Q: What does DFT (r2SCAN) give for Ti2AuN (Cmcm)?
A: The resistivity–mean free path product along the worst axis is 31.4 ×10⁻¹⁶ Ω m².

Task: estimate the DFT (r2SCAN) result for Li4La3Ge4 (Immm).
Answer: resistivity–mean free path product along the worst axis 60.9 ×10⁻¹⁶ Ω m²

Task: estimate the DFT (r2SCAN) result for BaAgRu2O8 (C2/m).
Answer: resistivity–mean free path product along the worst axis 192 ×10⁻¹⁶ Ω m² and transport spin polarization Pt 100 %

Task: estimate the DFT (r2SCAN) result for Ca2Ir2Al3 (C2/m).
Answer: resistivity–mean free path product along the worst axis 35.3 ×10⁻¹⁶ Ω m²

Task: estimate the r²SCAN+rVV10 result for La12Co5Ni (C2/m).
Answer: resistivity–mean free path product along the worst axis 31.6 ×10⁻¹⁶ Ω m² and transport spin polarization Pt -4 %

Q: What does DFT (r2SCAN) give for BaCu8P4 (I4/m)?
A: The resistivity–mean free path product along the worst axis is 32.8 ×10⁻¹⁶ Ω m².

Task: estimate the r²SCAN+rVV10 result for Ni2PdTe3 (P2_1/m).
Answer: resistivity–mean free path product along the worst axis 28.0 ×10⁻¹⁶ Ω m²

Task: estimate the DFT (r2SCAN) result for CaCu3P2 (C2/m).
Answer: resistivity–mean free path product along the worst axis 70.2 ×10⁻¹⁶ Ω m²